First-principles data

Compound  Space group  System  Theory  Remark  Highest-frequency Γ mode without LO–TO splitting [cm⁻¹]
In2AlGaTe4  #121  -  PET-MAD-S 1.6 (machine-learned potential)  without LO-TO splitting  323
ZrSnO4  #65  P = 2 GPa  HSE06  without LO-TO splitting  787
Lu4Pd3PtBi4  #215  -  HSE06  without LO-TO splitting  148
FeNiZn2  #123  -  r2SCAN  without LO-TO splitting  262
KRb2Cu3P2  R-3m  -  PBEsol  without LO-TO splitting  370
Fe2CoNiPd4P4  #121  -  PBEsol  without LO-TO splitting  462
cobalt(III) bromide  #12  keeping the RhBr3 lattice  r²SCAN+rVV10  without LO-TO splitting  292
W2GaC  #160  -1.2% biaxial strain parallel to (0001)  HSE06  without LO-TO splitting  717